Simulation summary

Task: estimate the DD-RSH-CAM result for an interstitial silicon atom in zinc-blende cadmium(II) sulfide.
Answer: d_min(Si–S), q = 0 2.05 Å

Task: estimate the HSE06 result for intralayer interstitial Si in free-standing monolayer MoS2 (2H phase) (remark: the same atoms are lower as another defect; such sites, shapes and spins missed their lab check).
Answer: shortest Si–S bond length, charge state -1 2.13 Å and Bader charge on Si (q = -1) 2.10 e